Computed values

At the BEEF-vdW on rev-vdW-DF2 geometries level, an ordered monolayer of the silanetriol C2H8O3Si (O-H* + R-Si(OH)3 → O-Si(OH)2R* + H2O, R = ethyl) on SiO2(101) (α-cristobalite, 4.9 single Si-OH/nm²) (remark: this kind of calculation missed its lab check; the silanes aren't cross-linked) shows a coverage Γ with the lowest energy per adsorbed molecule (2.45 or 4.9) of 2.45 molecules/nm².